P21/m Pt6Si5(001) on P6322 SrTa4O11(11-20) was studied in r²SCAN+rVV10 with HSE06 band edges (remark: this method failed a lab check: a barrier's change between two metals on one substrate), where its Schottky barrier to the conduction band equals 0.85 eV and its Schottky barrier to the valence band equals 4.06 eV. Within r²SCAN with HSE06 band edges, NiGa on diamond(111) (remark: this method failed its lab check) is found to have a Schottky barrier to the conduction band of 4.50 eV and a Schottky barrier to the valence band of 0.80 eV.